Calculated properties

* LiAgO (F-43m): PBEsol V/N 12.5 Å³/atom
* SnZrS2Se2 (#6): PBE+D3(BJ) V/N 23.9 Å³/atom
* Ru2CaSrO6 (#44): r2SCAN V/N 11.9 Å³/atom
* AuAlTe2 (R-3m): PBE V/N 24.6 Å³/atom
* Cs2Pb2Br3Cl3 (R-3m), -1% biaxial strain in the (0001) plane: PBEsol V/N 37.5 Å³/atom
* SnGe7Si4 (P3m1), +1% biaxial strain in the (0001) plane: PBEsol V/N 23.2 Å³/atom
* Zn2SeS (#156), +2% [11-20] uniaxial strain: PET-OMat-S (machine-learned potential) V/N 22.1 Å³/atom
* TiHfSr2O6 (#38): PBEsol V/N 13.0 Å³/atom
* Pr3BePTe4 (#215): PET-OMat-S (machine-learned potential) V/N 33.8 Å³/atom
* LiNbCl3 (P63/mmc): r2SCAN V/N 28.2 Å³/atom
* Ta2Nb3P5 (C2/m): r2SCAN V/N 16.3 Å³/atom
* NiPdFe (#44): MACE-MPA-0 (machine-learned potential) V/N 13.0 Å³/atom
* BiZr2As3S12 (#6): r2SCAN V/N 29.4 Å³/atom
* SiGe (#156): LDA V/N 20.6 Å³/atom
* InGaAs2 (P3m1): PBEsol V/N 25.4 Å³/atom
* MgCdSSe (#156): MACE-MPA-0 (machine-learned potential) V/N 26.7 Å³/atom